First-principles data

* an O vacancy near the interface of SiO2 on Si(110), 5.0 Å into the amorphous SiO2 from interface 1, total charge 0, reaction: Si-Si + H2 → Si-H + H-Si: r²SCAN (remark: one path at one site in one model; only H's modes are counted; not checked against measurements) forward-barrier shift from zero-point motion with hydrogen 0.034 eV, zero-point energy of the transition state minus that of the reactant state, with deuterium 0.024 eV, zero-point correction to the reverse barrier with hydrogen -0.115 eV, zero-point energy correction to the reverse barrier for deuterium -0.081 eV, ΔE_ZPE (reaction, H) 0.148 eV, zero-point vibrational energy (ZPVE) correction to the energy of reaction, deuterium case 0.105 eV
* arsenic dangling bond backed by two Ga atoms and one As atom, near an Al$_2$O$_3$/GaAs(001) (As-terminated) interface, 1.2 Å into the GaAs from interface 1, the upper As-terminated (001) face of GaAs against Al2O3, total charge 0, reaction: As-H → bare As + H in a nearby bond: r²SCAN (remark: one path at one site in one model; the products have a lower arrangement; only H's modes are counted; not checked against measurements) forward-barrier shift from zero-point motion with hydrogen -0.061 eV, zero-point energy of the transition state minus that of the reactant state, with deuterium -0.043 eV, zero-point correction to the reverse barrier with hydrogen -0.046 eV, zero-point energy correction to the reverse barrier for deuterium -0.033 eV, ΔE_ZPE (reaction, H) -0.015 eV, zero-point vibrational energy (ZPVE) correction to the energy of reaction, deuterium case -0.011 eV
* a Si dangling bond (backed by three C) near the interface of nitrided SiO2 on the polar faces of 4H-SiC, 0.7 Å into the 4H-SiC from interface 1, the Si face, (0001), of 4H-SiC against nitrided SiO2, total charge 0, reaction: Si-H + HCl → Si-Cl + H2: r²SCAN (remark: one path at one site in one model; the products have a lower arrangement; only H's modes are counted; not checked against measurements) forward-barrier shift from zero-point motion with hydrogen -0.084 eV, zero-point energy of the transition state minus that of the reactant state, with deuterium -0.059 eV, zero-point correction to the reverse barrier with hydrogen -0.082 eV, zero-point energy correction to the reverse barrier for deuterium -0.058 eV, ΔE_ZPE (reaction, H) -0.002 eV, zero-point vibrational energy (ZPVE) correction to the energy of reaction, deuterium case -0.002 eV
* regular Si-O bond in the near-interface region of SiO2 on the (1-100) surface of GaN, 1.3 Å into the amorphous SiO2 from interface 1, total charge 0, reaction: among the atoms of Si-O + a free H atom, a step that forms O-H: r²SCAN (remark: one path at one site in one model; a more direct path may be much lower; only H's modes are counted; not checked against measurements) forward-barrier shift from zero-point motion with hydrogen 0.007 eV, zero-point energy of the transition state minus that of the reactant state, with deuterium 0.005 eV, zero-point correction to the reverse barrier with hydrogen -0.237 eV, zero-point energy correction to the reverse barrier for deuterium -0.168 eV, ΔE_ZPE (reaction, H) 0.244 eV, zero-point vibrational energy (ZPVE) correction to the energy of reaction, deuterium case 0.173 eV
* near-interface Ge dangling bond with two Si and one Ge back-bonds at SiO2 on strain-relaxed Si0.25Ge0.75(001), 0.9 Å into the Si0.25Ge0.75 from interface 1, total charge 0, reaction: Ge• + H2O → Ge-OH + H: r²SCAN (remark: one path at one site in one model; the released atom ends up bonded, not free; the products have a lower arrangement; only H's modes are counted; not checked against measurements) forward-barrier shift from zero-point motion with hydrogen -0.221 eV, zero-point energy of the transition state minus that of the reactant state, with deuterium -0.156 eV, zero-point correction to the reverse barrier with hydrogen -0.082 eV, zero-point energy correction to the reverse barrier for deuterium -0.058 eV, ΔE_ZPE (reaction, H) -0.139 eV, zero-point vibrational energy (ZPVE) correction to the energy of reaction, deuterium case -0.098 eV
* V_O near an interface of HfO2/SiO2/Si(110), 0.5 Å into the amorphous SiO2 from interface 1, the upper (110) face of Si against SiO2, total charge 0, reaction: Si-Si + HF → Si-F + H-Si: r²SCAN (remark: one path at one site in one model; only H's modes are counted; not checked against measurements) forward-barrier shift from zero-point motion with hydrogen -0.099 eV, zero-point energy of the transition state minus that of the reactant state, with deuterium -0.070 eV, zero-point correction to the reverse barrier with hydrogen -0.073 eV, zero-point energy correction to the reverse barrier for deuterium -0.051 eV, ΔE_ZPE (reaction, H) -0.026 eV, zero-point vibrational energy (ZPVE) correction to the energy of reaction, deuterium case -0.019 eV
* unsaturated bond on a Si atom bonded to three other Si atoms, close to the interface of HfO2 on Si(001), 0.7 Å into the Si from interface 2, the lower (001) face of Si against HfO2, total charge 0, reaction: Si-Cl + H2O → Si-OH + HCl: r²SCAN (remark: one path at one site in one model; an end point may not be fully relaxed; more than one step, with one saddle converged; the path dips below its end; only H's modes are counted, with one too many at the saddle; not checked against measurements) forward-barrier shift from zero-point motion with hydrogen -0.030 eV, zero-point energy of the transition state minus that of the reactant state, with deuterium -0.022 eV, zero-point correction to the reverse barrier with hydrogen 0.102 eV, zero-point energy correction to the reverse barrier for deuterium 0.072 eV, ΔE_ZPE (reaction, H) -0.132 eV, zero-point vibrational energy (ZPVE) correction to the energy of reaction, deuterium case -0.094 eV
* near-interface O vacancy at SiO2 on fully relaxed Si0.5Ge0.5(001), 0.1 Å into the Si0.5Ge0.5 from interface 1, total charge 0, reaction: Si-Si + H2 → Si-H + H-Si: r²SCAN (remark: one path at one site in one model; the reactants have a lower arrangement; only H's modes are counted; not checked against measurements) forward-barrier shift from zero-point motion with hydrogen -0.077 eV, zero-point energy of the transition state minus that of the reactant state, with deuterium -0.054 eV, zero-point correction to the reverse barrier with hydrogen -0.124 eV, zero-point energy correction to the reverse barrier for deuterium -0.087 eV, ΔE_ZPE (reaction, H) 0.047 eV, zero-point vibrational energy (ZPVE) correction to the energy of reaction, deuterium case 0.033 eV
* regular Si-Si bond near the SiO2/strained-Si0.75Ge0.25(001) interface (lattice-matched in plane to Si), 1.5 Å into the Si0.75Ge0.25 from interface 1, total charge 0, reaction: Si-Si + H2 → Si-H + H-Si: r²SCAN (remark: one path at one site in one model; only H's modes are counted; not checked against measurements) forward-barrier shift from zero-point motion with hydrogen -0.099 eV, zero-point energy of the transition state minus that of the reactant state, with deuterium -0.070 eV, zero-point correction to the reverse barrier with hydrogen -0.177 eV, zero-point energy correction to the reverse barrier for deuterium -0.125 eV, ΔE_ZPE (reaction, H) 0.078 eV, zero-point vibrational energy (ZPVE) correction to the energy of reaction, deuterium case 0.055 eV
* silicon dangling bond with two Si neighbors and one O neighbor, near the interface between Si(001) and Al2O3, 0.6 Å into the Si from interface 2, the lower (001) face of Si against Al2O3, total charge 0, reaction: Si• + NH3 → Si-NH2 + H: r²SCAN (remark: one path at one site in one model; the bonds that change differ from those named; the released atom ends up bonded, not free; only H's modes are counted; not checked against measurements) forward-barrier shift from zero-point motion with hydrogen -0.227 eV, zero-point energy of the transition state minus that of the reactant state, with deuterium -0.161 eV, zero-point correction to the reverse barrier with hydrogen -0.059 eV, zero-point energy correction to the reverse barrier for deuterium -0.042 eV, ΔE_ZPE (reaction, H) -0.168 eV, zero-point vibrational energy (ZPVE) correction to the energy of reaction, deuterium case -0.119 eV
* O vacancy near the interface of orthorhombic HfO2(100) on amorphous SiO2, 1.8 Å into the orthorhombic HfO2 from interface 2, total charge +1, reaction: H in the O vacancy → the vacancy + H on a nearby anion: r²SCAN (remark: one path at one site in one model; only H's modes are counted; not checked against measurements) forward-barrier shift from zero-point motion with hydrogen -0.050 eV, zero-point energy of the transition state minus that of the reactant state, with deuterium -0.035 eV, zero-point correction to the reverse barrier with hydrogen -0.166 eV, zero-point energy correction to the reverse barrier for deuterium -0.117 eV, ΔE_ZPE (reaction, H) 0.116 eV, zero-point vibrational energy (ZPVE) correction to the energy of reaction, deuterium case 0.082 eV
* a Ge dangling bond (backed by two Ge and one O) near the interface of Al2O3 on Ge(001), 0.9 Å into the Ge from interface 1, the upper (001) face of Ge against Al2O3, total charge -1, reaction: Ge-H + H in a bond of the channel → bare Ge + H2: r²SCAN (remark: one path at one site in one model; the reactants have a lower arrangement; only H's modes are counted; not checked against measurements) forward-barrier shift from zero-point motion with hydrogen -0.087 eV, zero-point energy of the transition state minus that of the reactant state, with deuterium -0.061 eV, zero-point correction to the reverse barrier with hydrogen -0.016 eV, zero-point energy correction to the reverse barrier for deuterium -0.011 eV, ΔE_ZPE (reaction, H) -0.071 eV, zero-point vibrational energy (ZPVE) correction to the energy of reaction, deuterium case -0.050 eV
* O vacancy in the interfacial region between an amorphous Al2O3 film and the ZnO(11-20) substrate, 3.8 Å into the ZnO from interface 1, total charge +2, reaction: H in the O vacancy + H on a nearby anion → the vacancy + H2: r²SCAN (remark: one path at one site in one model; only H's modes are counted; not checked against measurements) forward-barrier shift from zero-point motion with hydrogen -0.130 eV, zero-point energy of the transition state minus that of the reactant state, with deuterium -0.092 eV, zero-point correction to the reverse barrier with hydrogen -0.023 eV, zero-point energy correction to the reverse barrier for deuterium -0.016 eV, ΔE_ZPE (reaction, H) -0.107 eV, zero-point vibrational energy (ZPVE) correction to the energy of reaction, deuterium case -0.075 eV